Q: What does r2SCAN give for HgCu$_4$Ce (space group F-43m)?
A: The nearest neighbours (Cu–Cu) is 2.53 Å, the nearest neighbours (Cu–Hg) is 2.99 Å and the nearest neighbours (Ce–Cu) is 3.00 Å.

Task: estimate the r²SCAN+rVV10 result for monoclinic C$_7$H$_4$O$_2$SZn (space group C2/c).
Answer: hole mass (along c) 1.9 m_e and hole mass (along b) 4.9 m_e